Formula, Space group, Theory, Result
triclinic C9H9Cl3, P-1, r2SCAN+rVV10, single-crystal elastic constant C44 11.2 GPa; single-crystal elastic constant C55 6.1 GPa; single-crystal elastic constant C66 2.3 GPa; single-crystal elastic constant C14 -0.8 GPa; single-crystal elastic constant C15 3.4 GPa; single-crystal elastic constant C16 0.8 GPa
rhombohedral HgSn2I4, R-3m, r2SCAN+rVV10 shifted to the HSE06 gap, computed energy difference ΔE (absorption onset minus band gap) 0.33 eV; direct absorption onset at α = 10 μm⁻¹ 2.89 eV; direct absorption coefficient at 589 nm 0.25 per μm; maximum theoretical PV efficiency for a 0.5-micrometer-thick absorber (direct absorption only) 14.6 %
monoclinic Nb2RhPt6, C2/m, r2SCAN, ε1 at 633 nm 2.2; absorptive part ε2 of the complex permittivity for 633 nm light 32
monoclinic Mg(H2PO4)2·2H2O, P21/c, HSE06, computed Eg^dir 7.70 eV; computed band gap with SOC 7.66 eV
orthorhombic Sc2Ag2Ga3, Cmcm, r2SCAN, ε1 at 633 nm -1.9; absorptive part ε2 of the complex permittivity for 633 nm light 20
cubic Ba2MgPtO6, Fm-3m, r2SCAN, bulk modulus 132 GPa
monoclinic Tl2NpI4Br2, C2/m, r2SCAN+U, nearest-neighbour bond length d(Np–Br) 2.74 Å; nearest-neighbour bond length d(Np–I) 3.01 Å; nearest-neighbour bond length d(Tl–Br) 3.45 Å
monoclinic CaLaIrGe2, C2/m, r2SCAN, spectral reflectance R(λ) at 450 nm 44 %; spectral reflectance R(λ) at 550 nm 45 %; spectral reflectance R(λ) at 633 nm 45 %; spectral reflectance R(λ) at 650 nm 45 %
orthorhombic La3CrSe6, Pnnm, r2SCAN+rVV10 shifted to the HSE06 gap, real part of the refractive index for E ∥ a at 589 nm 3.41; real part of the refractive index for E ∥ b at 589 nm 3.40; real part of the refractive index for E ∥ c at 589 nm 3.47
triclinic TlSbSeS, P-1, r2SCAN+rVV10, E_above_hull 15 meV/atom; cohesive energy Ec 3.12 eV atom⁻¹; mass density 6.43 g/cm^3; formation energy with SOC -0.349 eV atom⁻¹
tetragonal MgAg8, I4/mmm, r2SCAN, interband imaginary permittivity ε″ at 0.5 eV 44; interband imaginary permittivity ε″ at 0.75 eV 11; interband imaginary permittivity ε″ at 1 eV 5.2; interband imaginary permittivity ε″ at 1.25 eV 2.9; interband imaginary permittivity ε″ at 1.5 eV 1.8; interband imaginary permittivity ε″ at 2 eV 0.87
monoclinic Ba6AuI3Br2, C2/m, r2SCAN+rVV10, average Ba Bader charge 1.20 e; average Au Bader charge -2.18 e; average I Bader charge -1.01 e; average Br Bader charge -1.00 e
monoclinic RbLiMoO4, Cc, r2SCAN, single-crystal elastic constant C46 0.1 GPa
Y2Cu3AuGa4, P-4m2, r2SCAN, atomic volume 17.4 Å3/atom
monoclinic CaAg2GaF8, P2/m, r2SCAN, Vzz(Ag) -10.5 ×10²¹ V/m²; asymmetry parameter of the electric field gradient at Ag 0.32; Vzz(Ca) 4.68 ×10²¹ V/m²; asymmetry parameter of the electric field gradient at Ca 0.00; magnitude of CQ(Ca) 4.62 MHz; highest nuclear quadrupole resonance frequency of calcium 0.990 MHz
tetragonal YAg8Zn4, I4/mmm, r2SCAN, interband imaginary permittivity ε″ at 0.5 eV 91; interband imaginary permittivity ε″ at 0.75 eV 71; interband imaginary permittivity ε″ at 1 eV 49; interband imaginary permittivity ε″ at 1.25 eV 34; interband imaginary permittivity ε″ at 1.5 eV 18; interband imaginary permittivity ε″ at 2 eV 10